Si–C bond oxidation by H<sub>2</sub>O<sub>2</sub> in aqueous solution for the Si(OSiH<sub>3</sub>)(OH)<sub>2</sub>-CH<sub>3</sub> cluster model of low-k organosilicate glass, 3 further explicit waters, etchant at 1 mol/L, multistep oxidation
functional: ωB97M-V/C-PCM//B3LYP-D4
remark: this method missed its lab check
Gibbs free energy of the reactant complex relative to the separated reactants at 25 °C: 20.3 kJ mol⁻¹
Gibbs energy of the addition intermediate at 25 °C measured from the isolated reactants: 101.0 kJ mol⁻¹
ΔG<sub>PC</sub> relative to isolated reactants (T = 25 °C): -324.5 kJ mol⁻¹

HF<sub>2</sub>⁻ attack on Si(SiH<sub>3</sub>)<sub>3</sub>-H (a cluster representing silicon) with Si–H cleavage in water, 1 further explicit water, etchant at 1 mol/L, associative path
functional: ωB97M-V/SMD//B3LYP-D4
remark: this method missed its lab check; with so few waters the separated reactants lie too high, so the etchant seems too reactive
Gibbs free energy of the reactant complex relative to the separated reactants at 25 °C: 32.1 kJ mol⁻¹
G(TS1) − G(separated reactants) for Si–F formation at 25 °C: 68.2 kJ mol⁻¹
Gibbs energy of the addition intermediate at 25 °C measured from the isolated reactants: 63.1 kJ mol⁻¹
ΔG<sub>PC</sub> relative to isolated reactants (T = 25 °C): -37.6 kJ mol⁻¹

Si–Ge bond cleavage in SiH(OH)<sub>2</sub>-GeH<sub>3</sub> (a cluster model of SiGe) by NH<sub>2</sub>O⁻ in aqueous solution, 3 further explicit waters, etchant at 1 mol/L, associative path
functional: LC-ωPBE-D3(BJ)/SMD//B3LYP-D4
remark: this method missed its lab check
Gibbs free energy of the reactant complex relative to the separated reactants at 25 °C: -25.5 kJ mol⁻¹
G(TS1) − G(separated reactants) for Si–O formation at 25 °C: 20.0 kJ mol⁻¹
ΔG for forming the first intermediate, an adduct, from the separate reactants at 25 °C: -3.0 kJ mol⁻¹
ΔG(isolated reactants → transition state 2) for cleavage of the Si–Ge bond at 25 °C: 8.5 kJ mol⁻¹
ΔG(separated reactants → Int2) at 25 °C, with the bond cleaved and a new substituent on the central atom: -22.5 kJ mol⁻¹
Gibbs energy ΔG of transition state 3 (hydrogen transfer step) with respect to infinitely separated reactants at 25 °C: -15.6 kJ mol⁻¹

aqueous cleavage of the In-O bond of In(OH)2(H2O)-OSn(OH)3 (a cluster model of an oxide of In, Ga, Zn or Sn, such as IGZO or ITO) by H2O2 (keeping its O-O bond), 3 further explicit waters, etchant at 1 mol/L, a path on which the metal first binds the new group
functional: ωB97M-V/C-PCM//B3LYP-D4
remark: this method missed its lab check; includes the metal's uptake of water; the metal may hold too few waters; forms with a further bridge, which can be much lower, were left out
Gibbs free energy of the reactant complex relative to the separated reactants at 25 °C: -102.4 kJ mol⁻¹
ΔG(separated reactants → intermediate) at 25 °C, with the bond still intact and a new ligand other than water on the metal: -101.9 kJ mol⁻¹
ΔG(isolated reactants → transition state 2) for cleavage of the In–O bond at 25 °C: -52.7 kJ mol⁻¹
ΔG<sub>PC</sub> relative to isolated reactants (T = 25 °C): -60.2 kJ mol⁻¹

aqueous cleavage of the Si-Si bond of SiF-Si at a corner of a ten-atom cage cut from silicon and capped with H, as on a (111) face (a cluster model of silicon) by F⁻ with NH4⁺, 3 further explicit waters, etchant at 1 mol/L, its parts already together, associative path
functional: PBE0-D3(BJ)/SMD//B3LYP-D4
remark: this method missed its lab check
Gibbs free energy of the reactant complex relative to the separated reactants at 25 °C: 27.0 kJ mol⁻¹
G(TS1) − G(separated reactants) for Si–F formation at 25 °C: 39.6 kJ mol⁻¹
ΔG for forming the first intermediate, an adduct, from the separate reactants at 25 °C: 30.5 kJ mol⁻¹
Gibbs energy of the second transition state relative to the separated reactants (Si-O forms and Si-Si breaks, 25 °C): 94.1 kJ/mol
ΔG(separated reactants → Int2) at 25 °C, with the bond cleaved and a new substituent on the central atom: 85.1 kJ mol⁻¹
Gibbs energy ΔG of transition state 3 (hydrogen transfer step) with respect to infinitely separated reactants at 25 °C: 82.5 kJ mol⁻¹

bond-cleaving attack of F⁻ in water on the Ge–N bond of GeF<sub>3</sub>-NH<sub>2</sub> (a model cluster for an oxidized Ge nitride surface), 3 further explicit waters, etchant at 1 mol/L, associative path
functional: r²SCAN-D4/SMD//B3LYP-D4
remark: this method missed its lab check
Gibbs free energy of the reactant complex relative to the separated reactants at 25 °C: 22.6 kJ mol⁻¹
ΔG for forming the first intermediate, an adduct, from the separate reactants at 25 °C: -23.1 kJ mol⁻¹
G<sub>rel</sub> of the 2nd TS (2 H transfers, T = 25 °C, zero at isolated reactants): -12.0 kJ mol⁻¹
relative free energy at 25 °C of the adduct formed as the second intermediate, with the sum of the isolated reactants set to zero: -43.1 kJ mol⁻¹
Gibbs energy ΔG of transition state 3 (involving 2 hydrogen transfers) at 25 °C referenced to the reactants at infinite separation: -42.3 kJ mol⁻¹
Gibbs free energy of the third intermediate (adduct) relative to the separated reactants at 25 °C: -58.1 kJ mol⁻¹

aqueous Si–F bond cleavage in Si(OH)F<sub>2</sub>-F by H2O with the assistance of HF, 3 further explicit waters, etchant at 1 mol/L, associative path
functional: ωB97M-V/SMD//B3LYP-D4
remark: this method missed its lab check
Gibbs free energy of the reactant complex relative to the separated reactants at 25 °C: 21.6 kJ mol⁻¹
G(TS1) − G(separated reactants) for Si–O formation at 25 °C: 30.9 kJ mol⁻¹

HF-induced Si-Cl cleavage in Si(SiH<sub>3</sub>)<sub>3</sub>-Cl (halogen-etched Si cluster model, aqueous), 2 further explicit waters, etchant at 1 mol/L, associative path
functional: ωB97M-V/C-PCM//B3LYP-D4
remark: this method missed its lab check
Gibbs free energy of the reactant complex relative to the separated reactants at 25 °C: 35.1 kJ mol⁻¹
ΔG<sub>TS1</sub> referenced to the separate reactants (Si–F bond making and H transfer, T = 25 °C): 43.7 kJ mol⁻¹
Gibbs energy of the addition intermediate at 25 °C measured from the isolated reactants: 40.7 kJ mol⁻¹
Gibbs free energy of TS2 (Si–Cl bond cleavage with H transfer) relative to the separated reactants at 25 °C: 75.8 kJ mol⁻¹
ΔG<sub>PC</sub> relative to isolated reactants (T = 25 °C): 22.3 kJ mol⁻¹